Computed values

compound  system  theory  remark  relative stability of the O interstitial (energy above the lowest-energy O state there) [eV]
O diffusion along the coincidence interface of Ir(111) with β-Si3N4(0001)  matched at 25:3 surface cells, rotated by 30°, Si3N4 strained by 3.2% and 3.2%  RPBE  the same calculation in r2SCAN missed its lab check; an idealized interface; metastable, as the host can rebuild around the defect; some host atoms leave their sites in the lowest form  0.14